DFT results

According to GGA-PBEsol, a neutral germanium vacancy (site 3 of 9) in ordered Sn0.1Ge0.9 [Cm] (30-atom cell) has a density of states within about 0.4 eV of the Fermi level of 0.199 states/eV per atom.
At the GGA-PBEsol level, Cu1 Ti1 [Amm2] shows a density of states within about 0.4 eV of the Fermi level of 1.022 states/eV per atom.